Simulation summary

formula & symmetry & functional & result \\
\hline
Mn$_{2}$CuAl$_{3}$ & P4/mmm & r²SCAN & mean Bader basin volume V$_{Bader}$ of Mn 15.6 Å³; mean Bader basin volume V$_{Bader}$ of Cu 17.4 Å³; mean Bader basin volume V$_{Bader}$ of Al 10.8 Å³ \\
BaFeF$_{5}$ & C2/c & r2SCAN+U & mean Bader basin volume V$_{Bader}$ of Ba 24.6 Å³; mean Bader basin volume V$_{Bader}$ of Fe 7.2 Å³; mean Bader basin volume V$_{Bader}$ of F 14.8 Å³ \\